Computed values

| Crystal | Symmetry | Case | Theory | Remark | Result |
|---|---|---|---|---|---|
| bare (0001) face of ruthenium | - | reaction [C4H9S]* + TiCl4 → Cl* + [C4H9S]TiCl3 at a full inhibitor layer of butanethiol (bound by BuSH → C4H9S* + ½ H2; 5.7 per nm²), less one molecule per cell,, 1.57 nm² periodic slab, gas held at 10 Pa | transition-state theory on r2SCAN+rVV10 | not checked against measurements; each molecule is taken to wait as the bound ion; from a constrained structure, not a true saddle; the adsorbed precursor is ionized, so this holds only at about one per cell; the products lie above the transition state; the separated products may be too high; the top may be a constrained point on the way into the layer; with estimated vibrations | log10 of the net rate per site in s⁻¹, ignoring competing reactions (150 °C) -20.2; log10 of the net rate per site in s⁻¹, ignoring competing reactions (250 °C) -12.7; log10 of the net rate per site in s⁻¹, ignoring competing reactions (350 °C) -7.6 |
| (110) face of silicon with one hydrogen atom chemisorbed on each outermost atom | - | band of the rock of CH3 bonded to Si (mixed with the antisymmetric Si-C stretch of CH3 bonded to Si; the 2nd highest in wavenumber of 3 such; 2 modes per cell) at the reacting site after the step Si-H* + SiMe3(NMe2) → Si-SiMe3* + HNMe2, computational cell 1.3 nm² in area | PBEsol | not checked against measurements; the product may have lower forms; rough, from few k-points | infrared intensity (per cell, summed over both in-plane directions) 17 km/mol |
| Cu_6 cluster on H-terminated 4H-SiC(0001) (one H per top-layer Si atom) | - | lowest-energy structure found, unreacted with the surface | rev-vdW-DF2 | the same calculation in r2SCAN+rVV10 missed its lab check; rests on an intact structure that is metastable against reacting with the surface | binding energy per atom against isolated adatoms (positive if bound) 1.54 eV; energy per atom relative to the bulk metal 1.55 eV; binding energy per atom against free atoms (positive if bound) 2.05 eV; energy to split into adsorbed clusters of 4 and 2 atoms 2.09 eV; energy to split into adsorbed clusters of 3 and 3 atoms 2.57 eV |
| α-cristobalite SiO2(101) with 4.9 single silanols per nm² | - | band of the Zr-Cl stretch of Cl bonded to Zr (mixed with the skeletal bend at Hf bonded to five O; one mode per cell) at the reacting site after the step Hf-O-H* + ZrCl4 → Hf-O-ZrCl3* + HCl (earlier: HfCl4 binds at O-H and loses Cl as HCl, then H2O replaces the grafted group's Cl with OH, releasing HCl (three times)), 1.6 nm² cell | PBEsol | the product may have lower forms | mean length of the stretching bonds 2.422 Å |
| the reaction NH3* → NH2* + H* on Mo(110) precovered with 7.1 CO per nm² | - | 1.12 nm² cell | rev-vdW-DF2 | the layer rearranges into a higher form than its reference, and a lower one may exist | N-H distance in the transition state (breaking bond) 1.36 Å; magnitude of the transition state's imaginary frequency (rigid slab) 1304 cm-1; net Bader charge on the adsorbate in the transition state -0.20 e; zero-point correction to the forward barrier -0.18 eV |
| gas-phase dissociative electron attachment e⁻ + ZnMe(NHtBu) → ZnMe⁻ + NHtBu | - | - | ωB97M-V//ωB97X-D3(BJ) | not checked against measurements | thermochemical threshold energy at 0 K 2.57 eV |
| rutile tin dioxide | - | interstitial iron atom (Fe_i), isotropic average, defect density 1e20 cm-3, +3 charge state, 5 unpaired spins, electron-phonon scattering not included | PBEsol (partly with r2SCAN force constants) + T-matrix and Boltzmann transport | the same calculation in r2SCAN missed its lab check on dopants that give free carriers; the defect's scattering is probably a little low; leaves out scattering by the defect's spin or reorientation; rough, as an atom is too loosely held to be harmonic | reduction of the lattice thermal conductivity at 300 K 42 %; added thermal resistivity at 300 K 19 m K/kW |
| a-InGaZnO4 obtained at a quenching rate of 270 K ps⁻¹ | - | Zn atom (neighbours O at 1.85, 1.85 and 2.13 Å; nearest metal In at 3.23 Å; 1.99 Å from the defect) at an O vacancy (charge +2; the missing O was bonded to 2 In and 1 Zn; nearest metals Zn at 2.0 Å, In at 2.0 Å, In at 2.6 Å, Ga at 3.1 Å and Ga at 3.2 Å) | r²SCAN | such values missed their lab check; a learned potential made the glass; the sign means little, as η is near 1 | quadrupole coupling C_Q of ⁶⁷Zn -49.4 MHz; field-gradient asymmetry η 0.94 |
| amorphous oxide with a metal composition of In:Ga:Zn = 2:2:1 | - | Ga atom (bonded to 5 O; 3.86 Å from the defect) at interstitial H (charge -1; as H on metal; nearest metals In at 1.7 Å, In at 3.1 Å, In at 3.2 Å, Ga at 3.4 Å and Ga at 3.5 Å) | r²SCAN | such values missed their lab check; a learned potential made the glass; usually not the lowest form at this charge; includes a lasting rearrangement of the glass | quadrupole coupling C_Q of ⁷¹Ga 15.4 MHz; field-gradient asymmetry η 0.41 |
| IrAl | #221 | unsupported (110) film with a thickness of 1.91 nm, made, 9 monolayers | r²SCAN | - | relaxed interlayer spacing (layers 1 and 2 from the top) 2.144 Å; relaxed interlayer spacing (layers 2 and 3 from the top) 2.113 Å; relaxed interlayer spacing (layers 3 and 4 from the top) 2.113 Å |
| amorphous Si3N4 surface with 4.3 NH2 nm⁻² and 4.3 NH nm⁻² | - | reaction MoO2Br2 → MoO2Br2* (in which the surface's Si-N bond parts) at a full inhibitor layer of acetic acid (bound by AcOH + NH2* → C2H3O2* + NH3; 4.3 per nm²), 1.16 nm² of surface per supercell | optB88-vdW//r2SCAN+rVV10 | not checked against measurements; its edge-sharing tetrahedra may be unusually reactive; one patch of a glass that a learned potential made; the slab has a lower form | transition-state energy (relative to the separated reactants) -0.07 eV; activation barrier (from the adsorbed state) 0.93 eV; shift of the transition-state energy by the inhibitor (inhibited less uninhibited surface, each at its best site) 0.21 eV; reaction energy (from the separated reactants to the adsorbed products) -1.06 eV |
| Pt2Sn3 | #194 | r2SCAN lattice parameters and atomic positions | HSE06 | - | mean Fermi velocity 11.3 ×10⁵ m/s |
| a-HfO2 with an OH site density of 6.7 sites/nm² | - | reaction [C4H10O3P]H* + Hf(MeCp)2Me(OMe) → [C4H10O3P]Hf(MeCp)2(OMe)* + CH4 (Hf(MeCp)2Me(OMe) = methoxo(methyl)bis(methylcyclopentadienyl)hafnium) at a full inhibitor layer of butylphosphonic acid (bound by BuPO3H2 + OH* → PC4H10O3* + H2O; 3.3 per nm²), 1.19 nm² periodic slab, gas held at 10 Pa | transition-state theory on r2SCAN+rVV10 | not checked against measurements; one patch of a glass that a learned potential made; other bonds change too; with estimated vibrations | log10 of the net rate per site in s⁻¹, ignoring competing reactions (150 °C) -3.9; log10 of the net rate per site in s⁻¹, ignoring competing reactions (250 °C) -3.6; log10 of the net rate per site in s⁻¹, ignoring competing reactions (350 °C) -3.5 |
| bilayer of WSSe (Se-W-S from the bottom) on MoSSe (S-Mo-Se from the bottom) in AbA CaC stacking | - | registry given bottom first, anions in caps, strained to a shared lattice constant a | optB86b-vdW | not checked against measurements | valence band maximum relative to the vacuum above -5.893 eV; conduction band minimum relative to the vacuum above -4.530 eV |
| aqueous Zr–N bond cleavage by H2O in Zr(OH)3-NH2 (oxidized Zr nitride surface cluster) | - | hydrolysis in pure water, 3 additional explicit water molecules | LC-ωPBE-D3(BJ)/SMD//B3LYP-D4 | this method missed its lab check; the metal has fewer neighbors than in many solids, so may react far more easily than its film; the metal may hold too few waters; ωB97M-V's barriers on metals are below measured ones | Gibbs energy barrier at 25 °C (largest rise from the reactants or any minimum reached first) 48.6 kJ/mol; log10 of the Eyring rate per bond in s⁻¹ (25 °C, in pure water) 4.3 |
| m-zirconia | - | ruthenium at the zirconium position (RuZr), N↑ − N↓ equivalent to 1 μB at q = -1 and 0 μB at q = -2 | r²SCAN | such energies were too low in their lab check | vertical emission energy if radiative (electron capture at charge -1) 0.07 eV; vertical photoionization energy (electron release from charge -2) 1.73 eV |
| Sc-doped wurtzite GaN with Sc on 16.7% of cation sites, confined to alternate (0001) planes | - | unstressed, Ga40Sc8N48 simulation cell, collective (uniform) polarization switching through a layered hexagonal intermediate structure | PBEsol | - | spontaneous polarization (half the charge switched along c) 126.3 μC/cm² |
| bare alpha-Al2O3 (0001) | - | Cl atom (in Cl4Mo; bonded to Mo, and to Al of the surface; Cl-Mo 2.63 Å, Cl-surface Al 2.23 Å) of the adsorbed product of the step MoCl5 → MoCl4* + Cl*, coverage 0.73 × 10¹⁴ cm⁻² | r2SCAN ΔSCF on r2SCAN+rVV10 geometries | its lab check passed, but had no case like this; the product may have lower forms | core-level Cl 2p3/2 binding energy (from the vacuum level of the adsorbate-free surface, calibrated to one measured line) 204.29 eV |
| tetragonal (P42/nmc) ZrO2 with Y on 18.8% of the cation sites and compensating vacancies on 4.69% of the O sites | - | stress-free, one quasi-random Zr26Y6O61 cell | HSE06 | not checked against measurements; the tetragonal cell is distorted, and is tetragonal only on average; nearer to cubic than to tetragonal | computed band gap (counting any defect levels) 5.47 eV |
| one Mg dopant at a first-layer Al lattice site of the Al(111) slab | - | - | BEEF-vdW on rescaled rev-vdW-DF2 geometries | the same calculation in rev-vdW-DF2 missed its lab check on pure metals | substitution energy (Mg taken from solid Mg, Al returned to solid Al) -0.18 eV; segregation energy (from the like site 4.7 Å deep, negative if this site is favored) -0.33 eV |